DFT results

Crystal & Space group & Method & Result \\
\hline
Bi1 Ge3 Li1 Te5 & #160 & r²SCAN shifted to the HSE06 gap + SOC & refractive index for 589 nm light polarised normal to the c axis 5.33; index of refraction along c at a wavelength of 589 nm 6.08 \\
strontium pyrovanadate (Sr$_2$V$_2$O$_7$) & #2 & r²SCAN shifted to the HSE06 gap & principal refractive index at 589 nm (axis inclined 18° to c) 1.97; refractive index n at 54° from [100] (λ = 589 nm) 2.03; 589 nm refractive index along an indicatrix axis inclined at 29° to b 2.04 \\
Na2CaUSe4 & P2/m & r²SCAN+rVV10 shifted to the HSE06 gap & principal refractive index at 589 nm (axis inclined 34° to c) 2.19; refractive index n at 15° from [100] (λ = 589 nm) 2.39; real part of the refractive index for E ∥ b at 589 nm 2.42 \\
Co1 H6 Na1 Zn1 & #149 & r²SCAN shifted to the HSE06 gap & refractive index for 589 nm light polarised normal to the c axis 2.04; index of refraction along c at a wavelength of 589 nm 1.79 \\
Al2SeSBr2 & Cm & r²SCAN+rVV10 shifted to the HSE06 gap & refractive index n at 58° from [100] (λ = 589 nm) 2.00; real part of the refractive index for E ∥ b at 589 nm 2.07; principal refractive index at 589 nm (axis inclined 32° to c) 2.09 \\
F6 Na4 Pb1 & #63 & r²SCAN shifted to the HSE06 gap + SOC & a-axis refractive index at 589 nm 1.59; real part of the refractive index for E ∥ b at 589 nm 1.55; index of refraction along c at a wavelength of 589 nm 1.55 \\
F1 Ga1 I1 & #2 & r²SCAN+rVV10 shifted to the HSE06 gap & 589 nm refractive index along an indicatrix axis inclined at 16° to b 1.78; refractive index n at 25° from [100] (λ = 589 nm) 1.81; principal refractive index at 589 nm (axis inclined 22° to c) 2.41 \\
CoAuS2 & P2/c & r²SCAN shifted to the HSE06 gap & principal refractive index at 589 nm (axis inclined 33° to c) 4.43; refractive index n at 41° from [100] (λ = 589 nm) 4.91; real part of the refractive index for E ∥ b at 589 nm 4.67 \\
Ba6 Br3 P2 Rh1 & #12 & r²SCAN+rVV10 shifted to the HSE06 gap & refractive index at 589 nm approximately along c* 3.28; refractive index n at 4° from [100] (λ = 589 nm) 3.56; real part of the refractive index for E ∥ b at 589 nm 3.62 \\
Ge2 Li4 N6 Sr3 & #12 & r²SCAN shifted to the HSE06 gap & principal refractive index at 589 nm (axis inclined 36° to c) 2.22; refractive index n at 35° from [100] (λ = 589 nm) 2.30; real part of the refractive index for E ∥ b at 589 nm 2.32 \\
Fr2 N2 O5 & #46 & r²SCAN shifted to the HSE06 gap & a-axis refractive index at 589 nm 1.63; real part of the refractive index for E ∥ b at 589 nm 1.70; index of refraction along c at a wavelength of 589 nm 1.58 \\
Na2 Po2 Zn1 & #72 & r²SCAN shifted to the HSE06 gap + SOC & a-axis refractive index at 589 nm 3.10; real part of the refractive index for E ∥ b at 589 nm 3.29; index of refraction along c at a wavelength of 589 nm 3.48 \\
La3O3Cl & R-3 & r²SCAN shifted to the HSE06 gap & refractive index for 589 nm light polarised normal to the c axis 2.25; index of refraction along c at a wavelength of 589 nm 1.82 \\
Al1 H6 La1 & #166 & r²SCAN shifted to the HSE06 gap & refractive index for 589 nm light polarised normal to the c axis 2.36; index of refraction along c at a wavelength of 589 nm 2.39 \\
Ca1 N2 Sr1 & #12 & r²SCAN shifted to the HSE06 gap & refractive index at 589 nm nearly normal to the ac plane 1.80; principal refractive index at 589 nm (axis inclined 19° to c) 1.52; refractive index n at 27° from [100] (λ = 589 nm) 2.67 \\
C4H4O6Pb & P212121 & r²SCAN+rVV10 shifted to the HSE06 gap & a-axis refractive index at 589 nm 1.87; real part of the refractive index for E ∥ b at 589 nm 1.85; index of refraction along c at a wavelength of 589 nm 1.78 \\
Sn2P2Se6 & P21/c & r²SCAN+rVV10 shifted to the HSE06 gap & principal refractive index at 589 nm (axis inclined 11° to c) 3.71; real part of the refractive index for E ∥ b at 589 nm 3.73; refractive index n at 45° from [100] (λ = 589 nm) 3.97 \\
LiNiPdF6 & P42nm & r²SCAN+U shifted to the HSE06 gap & refractive index for 589 nm light polarised normal to the c axis 1.79; index of refraction along c at a wavelength of 589 nm 1.81 \\
neodymium sulfate (Nd$_2$(SO$_4$)$_3$) & #15 & r²SCAN shifted to the HSE06 gap & refractive index at 589 nm normal to the ab plane 1.65; real part of the refractive index for E ∥ b at 589 nm 1.67; a-axis refractive index at 589 nm 1.68 \\
C$_4$H$_{16}$I$_4$N$_2$O$_2$Sn & #14 & r²SCAN+rVV10 shifted to the HSE06 gap & refractive index at 589 nm nearly normal to the bc plane 2.22; principal refractive index at 589 nm (axis inclined 3° to c) 2.48; real part of the refractive index for E ∥ b at 589 nm 2.50 \\
Ba2Sb2O5 & Pnma & r²SCAN shifted to the HSE06 gap & a-axis refractive index at 589 nm 1.96; real part of the refractive index for E ∥ b at 589 nm 2.06; index of refraction along c at a wavelength of 589 nm 2.09 \\
Rb2Co3Se4 & Fmmm & r²SCAN+rVV10 shifted to the HSE06 gap & a-axis refractive index at 589 nm 3.17; real part of the refractive index for E ∥ b at 589 nm 3.16; index of refraction along c at a wavelength of 589 nm 2.69 \\
As2 Ba3 Sb4 Sr3 & #189 & r²SCAN+rVV10 shifted to the HSE06 gap & refractive index for 589 nm light polarised normal to the c axis 2.93; index of refraction along c at a wavelength of 589 nm 3.60 \\
Au1 O1 & #12 & r²SCAN+rVV10 shifted to the HSE06 gap & real part of the refractive index for E ∥ b at 589 nm 2.01; a-axis refractive index at 589 nm 2.40; refractive index at 589 nm normal to the ab plane 3.44 \\